Formula	Symmetry	Theory	Volume [Å³/atom]
tetragonal La2W4SiGe3C2	I4mm	PET-OMAD-S (machine-learned potential)	17
trigonal ScCu3Ga2O6	P-3m1	PBEsol	11